Simulation summary

We ran r²SCAN on MgPd3Au12 (space group P4/mmm) and found that its mean atoms-in-molecules (AIM) basin volume for Mg is 5.5 Å³, its mean atoms-in-molecules (AIM) basin volume for Pd is 15.4 Å³ and its mean atoms-in-molecules (AIM) basin volume for Au is 18.3 Å³. We ran HSE06 on monoclinic NiS3O9 (space group Cc) and found that its calculated bandgap energy is 3.59 eV.